Computed values

an O vacancy holding one H in amorphous Ga-Zn oxide (Ga:Zn = 1:1) (mean over sites) was studied in HSE06 (remark: a learned potential made the glass; not checked against measurements), where its ΔE per H for filling the vacancy from H2(g), q = 0 (empty) → +1 (filled), EF = E_CBM (negative = favorable) equals 0.15 eV and its ΔE per H for filling the vacancy from H2(g), q = +2 (empty) → +1 (filled), EF = E_CBM (negative = favorable) equals -1.16 eV.
the bond-breaking step that turns adsorbed CH3C into adsorbed CH2C plus hydrogen adatom on Al/Co-terminated CoAl(110) was studied in r2SCAN+rVV10//rev-vdW-DF2 (remark: not checked against measurements; the slab's lower magnetic state isn't used), where its ΔE of reaction with adsorbates at infinite separation equals -0.33 eV.
Within r2SCAN, an extra Ru atom in amorphous Si4O5N2 (charge -1, mean over cells' lowest sites) (remark: this method missed its lab check; a learned potential made the glass) is found to have a nearest-neighbour distance from Ru of 1.98 Å.
The band of the bend of OH bonded to Hf and Si (mixed with the wag of NH2 bonded to Hf and N; 2 modes per cell) at the reacting site after the step O-HfCl3* + N2H4 → O-HfCl2(NHNH2)* + HCl (earlier: HfCl4 binds at O-H and loses Cl as HCl) on α-cristobalite SiO2(101) slab bearing 4.9 single silanols (≡Si-OH) per square nanometer of surface (computational cell 1.6 nm² in area) was studied in r2SCAN+rVV10 (remark: the product may have lower forms), where its relative contribution of the named vibration to the band equals 30 %.
the gas-phase dissociative electron attachment e⁻ + TeS → Te + S⁻ was studied in CCSD(T)//ωB97X-D3(BJ) (remark: not checked against measurements), where its thermodynamic energy threshold E_thr at 0 K equals 1.10 eV.
An O atom (bonded to 4 In; to 3 In without the defect; 3.17 Å from the defect) at interstitial H (charge -1; as a hydroxyl; nearest metals In at 2.7 Å, In at 2.9 Å, In at 2.9 Å, In at 3.0 Å and In at 3.2 Å) in amorphous In2O3 was studied in LAK on r2SCAN geometries (remark: such values missed their lab check; a learned potential made the glass; the structure isn't a minimum in HSE06; it may ionize in a larger cell; metals trap two of the electrons, and in HSE06 such forms are almost never as stable as charge +1; includes a lasting rearrangement of the glass; the sign means little, as η is near 1), where its NQCC C_Q for ¹⁷O equals -3.02 MHz.
The Zn_i defect in zinc-blende BAs (charge state +2, free-carrier scattering neglected, defect concentration 1 × 10²⁰ cm⁻³) was studied in PBEsol (partly with r2SCAN force constants) + T-matrix and Boltzmann transport (remark: the same calculation in r2SCAN missed its lab check on dopants that give free carriers), where its relative lowering of the 300 K lattice thermal conductivity equals 90 % and its 300 K thermal resistivity rise due to defects equals 6.9 m K/kW.
Intact adsorbed SiMe3Cl on adsorbate-free Si(100) with buckled Si-Si dimers in a p(2×2) arrangement (coverage = 0.85/nm2) was studied in r2SCAN on r2SCAN+rVV10 geometries (remark: at best metastable, as a reacted form is lower), where its ΔVL on adsorption with respect to the adsorbate-free substrate equals -1.32 eV.
Within HSE06, Mg on Ga's site next to interstitial H in beta-Ga2O3 [C2/m] (charge +1, spin 1/2, on the Ga site with 6 O at a mean 2.00 Å, about C1 symmetry, nucleus: O with 3 Ga at 1.85 to 1.93 Å, 2.77 Å from the atom with the most spin) is found to have an integrated p spin density inside the atomic PAW sphere of 0.026 electrons.
Within a collision-limit estimate on ωB97M(2)//PBE0-D3(BJ), the gas-phase reaction CaMe2 → CaMe + Me (remark: not checked against measurements) is found to have an upper-limit estimate of log10(k∞ / s⁻¹) at T = 200 °C of -6.0, an upper-limit estimate of log10(k∞ / s⁻¹) at T = 300 °C of -2.1 and an upper-limit estimate of log10(k∞ / s⁻¹) at T = 400 °C of 0.7.
Within HSE06, B adatom on a freestanding 2H-WS2 monolayer (remark: the same atoms are lower as another defect; such sites, shapes and spins missed their lab check) is found to have a μ_spin, net, at charge +2 of 1 Bohr magnetons, a nearest-neighbour B–S distance in charge state +2 of 1.87 Å, a vertical distance of B above the outermost atomic plane, charge +2 of 0.51 Å, a Bader net charge on boron in charge state +2 of 1.15 e, a μ_spin, net, at charge +1 of 0.0 Bohr magnetons and a nearest-neighbour B–S distance in charge state +1 of 1.86 Å.
In2O3 (space group Ia-3) with 6.25% of the In atoms replaced by Si (1.9×10²¹ cm⁻³) (neutral dopant in a periodic supercell, site coordinated by 6 O, undoped r2SCAN lattice parameters, site symmetry -3, without SOC) was studied in r2SCAN (remark: not checked against measurements; another form is close in energy, and other methods may prefer it), where its shift on doping of the fourth-lowest level into which the valence band edge splits equals 0.113 eV and its spectral weight of the fourth-lowest level into which the valence band edge splits equals 20 %.